Calculated properties

- graphite(0001), one impact of a neutral 48 eV Ar atom, incident along the normal, aimed at a point 0.1 Å from the middle of the widest gap between the top atoms, on a line that passes 1.32 Å from C at the top and 1.36 Å from C at the top, slab at 0 K: r2SCAN molecular dynamics (remark: not checked against measurements; one trajectory, not a mean) kinetic energy of the scattered Ar 7.30 eV, scattered Ar energy normalized to its incident energy 15.2 %, angle of emergence of the backscattered Ar from the normal 9 degrees, angular deflection of the scattered argon from its initial direction 171 degrees
- rearranged form of amorphous SiO2 with F, one impact of a neutral 25 eV Ar atom, incident along the normal, on a line that passes 0.56 Å from F 1.4 Å below the top and 0.92 Å from Si 2.3 Å below the top, slab at 0 K: r2SCAN molecular dynamics (remark: not checked against measurements; the total energy wasn't well conserved; one trajectory, not a mean; a learned potential made the glass) kinetic energy of the scattered Ar 0.60 eV, scattered Ar energy normalized to its incident energy 2.4 %